First-principles data

Calculations on a (010)-oriented surface of monoclinic TiLi2O3 (#15) (film thickness 4.3 Å) with DFT (PBEsol) yield an E_surf of 2.33 J/m².

Calculations on a (110)-oriented surface of orthorhombic SnSSe (#74) (film thickness 10.6 Å) with PET-MAD-S 1.6 (machine-learned potential) yield an E_surf of 0.36 J/m².

With DFT (PBE), we obtain for a (10-11)-oriented surface of trigonal Mg2BaSb2 (#164) (film thickness 11.2 Å) an E_surf of 0.63 J/m².

With PET-OMat-S (machine-learned potential), we obtain for the (10-11) surface of AgAl (R-3m) (5.1 Å film) an E_surf of 0.82 J/m².